hexagonal Hf3Al3C5(0001)/cubic AlAs(110) interface; r²SCAN+rVV10; shortest distance across: 2.44 Å; interface dipole: -1.64 eV
cubic CaTe(100)/SiC(110) (F-43m); r²SCAN+rVV10 with HSE06 band edges; valence offset (film less substrate): 0.631 eV; conduction offset (film less substrate): 0.431 eV
hexagonal Ti(0001)/zinc-blende BN(110) interface; r²SCAN+rVV10 (remark: this method failed a lab check: work of separation); work of separation: 3.85 J/m²
K0.5Ag0.5NbO3/Ca0.5Pb0.5SnO3, coherently strained to (001)-oriented SrTiO3; a dielectric-dependent hybrid + spin-orbit coupling; hole barrier from the first layer into the second: -0.411 eV; theoretical first layer's gap: 2.59 eV; theoretical second layer's gap: 3.51 eV
α-gallia; DFT (r2SCAN); net magnetic moment: 0.0 μB/atom
tetragonal NdOBr(001)/cubic InP(110); r²SCAN+rVV10 with HSE06 band edges (remark: 4f levels left out); valence offset (film less substrate): -2.38 eV; conduction offset (film less substrate): 1.73 eV
Ti3NbC3H in R3m; DFT (r2SCAN); bulk modulus: 227 GPa
tetragonal Mo2N(001)/rhombohedral Ba3Nb2O8(0001) interface; r²SCAN+rVV10 (remark: this method failed a lab check: work of separation); work of separation: 0.863 J/m²
In0.5Al0.0625Ga0.4375As/Al0.625Ga0.375As0.25Sb0.75, coherently strained to (001)-oriented InP; HSE06 + spin-orbit coupling; electron barrier from the first layer into the second: 0.897 eV; hole barrier from the first layer into the second: -0.437 eV; theoretical first layer's gap: 0.742 eV; theoretical second layer's gap: 1.20 eV
cubic NaBr(110)/ilmenite-type CaSnO3(01-12) interface; r²SCAN+rVV10; work of separation: 0.561 J/m²; shortest distance across: 2.26 Å; interface dipole: 0.385 eV
monolayer ZrSe2 on Ca2N; r²SCAN+rVV10; unrelaxed work of separation: 1.94 J/m²; spacing: 2.48 Å; work function of the contact: 3.58 eV; change of vacuum level on adding the sheet: 1.36 eV
body-centered cubic W(110)/monoclinic Pd5B2(100) interface, coincidence cell 2; r²SCAN+rVV10; work of separation: 4.26 J/m²; shortest distance across: 2.56 Å; contact potential: 0.134 eV
Ni(001) on HfGeO4(001) (scheelite structure); r²SCAN+rVV10 (remark: this method failed a lab check: a work of adhesion's change between two substrates); work of separation: 1.56 J/m²; work of adhesion (at most twice the metal's surface energy): 1.56 J/m²; contact angle: 118 degrees
cubic YB6(111)/cubic BaZrO3(100) interface; r²SCAN+rVV10; shortest distance across: 2.18 Å; interface dipole: 1.29 eV
P-3m1 MgBr2(0001) on F-43m ZnSe(111)A, fit 2; r²SCAN+rVV10 with HSE06 band edges; valence offset (film less substrate): -2.92 eV; conduction offset (film less substrate): 0.195 eV
ζ-Fe2N-type V2C(010)/trigonal CaCd2As2(0001) interface; r²SCAN+rVV10; shortest distance across: 2.28 Å; interface dipole: 0.138 eV